r2SCAN+SOC gives SnCr3 (Pm-3n) (lattice fixed to that of Mo3Sn) an average DOS within approximately ±0.2 eV of the Fermi level of 1.472 states/eV per atom, a highest spin magnetic moment among all atomic sites of 3.313 μB and a max. abs. orbital moment on a single atom of 0.031 μB.
LDA predicts that InPt3 (I4/mmm) ([110] axis strained uniaxially by +2.4%) has an average DOS within approximately ±0.2 eV of the Fermi level of 0.841 states/eV per atom, an average Fermi velocity of 3.332 10⁵ m/s, a total energy per atom referenced to zero strain of 3.439 meV atom⁻¹ and an applied uniaxial stress (σ > 0 for tension) of 2.571 GPa.
BLYP predicts that Ir2CrTe4 (C2/m) has an average DOS within approximately ±0.2 eV of the Fermi level of 0.448 states/eV per atom, a spin polarization near the Fermi level of 49.10 % and a highest spin magnetic moment among all atomic sites of 3.273 μB.
LDA predicts that ScAsTe (P4/nmm) has an average DOS within approximately ±0.2 eV of the Fermi level of 0.363 states/eV per atom, a Hill-averaged shear modulus GH of 46.40 GPa, an E_Hill of 117.6 GPa, a c11 of 149.8 GPa, a c12 of 74.39 GPa and a c13 of 46.50 GPa.
PBEsol predicts that Pd2ZrMg (Cmmm) (+4.5% (100) biaxial strain) has an average DOS within approximately ±0.2 eV of the Fermi level of 0.746 states/eV per atom, a total energy per atom referenced to zero strain of 27.28 meV atom⁻¹ and an average of the two in-plane principal stresses (tension taken as positive) of 5.231 GPa.
LDA gives PtRh7 (Fmm2) an average DOS within approximately ±0.2 eV of the Fermi level of 1.676 states/eV per atom.
PBEsol predicts that Mn2Zr7 (C2/m) (lattice fixed to that of Ti7Mn2) has an average DOS within approximately ±0.2 eV of the Fermi level of 0.879 states/eV per atom.
OFR2 gives MoNb7 (I4/mmm) an average DOS within approximately ±0.2 eV of the Fermi level of 1.302 states/eV per atom.
PBEsol predicts that Al6Cu3Co (P3m1) has an average DOS within approximately ±0.2 eV of the Fermi level of 0.192 states/eV per atom.
WC gives Ni5Lu (P6/mmm) an average DOS within approximately ±0.2 eV of the Fermi level of 1.171 states/eV per atom, a spin polarization near the Fermi level of -10.27 % and a highest spin magnetic moment among all atomic sites of 0.268 μB.
PBEsol predicts that Fe8Sn (I4/mmm) has an average DOS within approximately ±0.2 eV of the Fermi level of 0.976 states/eV per atom, a spin polarization near the Fermi level of -26.26 % and a highest spin magnetic moment among all atomic sites of 2.287 μB.
MS-PBEl gives Mo7Ta (P4/mmm) ([110] axis strained uniaxially by -2.4%) (remark: doubtful) an average DOS within approximately ±0.2 eV of the Fermi level of 0.476 states/eV per atom.
HSE06 predicts that Nb5Sb (Cmmm) has an average DOS within approximately ±0.2 eV of the Fermi level of 0.543 states/eV per atom.
r²SCAN predicts that SnGaPt6 (Fm-3m) (pressurized to 12 GPa) has an average DOS within approximately ±0.2 eV of the Fermi level of 0.450 states/eV per atom.
r²SCAN predicts that YbLa2O4I (P4/mmm) (remark: doubtful: two programs disagree under PBEsol) has an average DOS within approximately ±0.2 eV of the Fermi level of 0.629 states/eV per atom.
LAK predicts that Ir4La2GeSi3 (P-4m2) (-1.2% (001) biaxial strain) (remark: doubtful) has an average DOS within approximately ±0.2 eV of the Fermi level of 0.523 states/eV per atom.
r²SCAN gives PdCoSrO6 (P312) (lattice fixed to that of SrRhPdO6) an average DOS within approximately ±0.2 eV of the Fermi level of 0.515 states/eV per atom, a spin polarization near the Fermi level of -99.63 % and a highest spin magnetic moment among all atomic sites of 1.265 μB.
r²SCAN gives Pb2CdPd3Y3 (Amm2) (lattice fixed to that of Y3Pd3Zn2Cd) an average DOS within approximately ±0.2 eV of the Fermi level of 0.600 states/eV per atom.
LDA predicts that In2Pb2S3Po2 (P-3m1) has an average DOS within approximately ±0.2 eV of the Fermi level of 0.217 states/eV per atom.
optB86b-vdW gives Cr2Ta5 (R-3m) (-0.75% (0001) biaxial strain) an average DOS within approximately ±0.2 eV of the Fermi level of 1.095 states/eV per atom.
LDA gives Ta3VCo2 (Fmm2) an average DOS within approximately ±0.2 eV of the Fermi level of 0.934 states/eV per atom.
PBEsol gives CuNiSrSi (P63mc) ([11-20] axis strained uniaxially by +0.8%) an average DOS within approximately ±0.2 eV of the Fermi level of 0.449 states/eV per atom, a total energy per atom referenced to zero strain of 0.499 meV atom⁻¹ and an applied uniaxial stress (σ > 0 for tension) of 1.165 GPa.
r²SCAN predicts that In2ZnAg (R-3m) has an average DOS within approximately ±0.2 eV of the Fermi level of 0.311 states/eV per atom.
PBEsol gives GaNiAuTi (F-43m) an average DOS within approximately ±0.2 eV of the Fermi level of 0.614 states/eV per atom and an average Fermi velocity of 3.871 10⁵ m/s.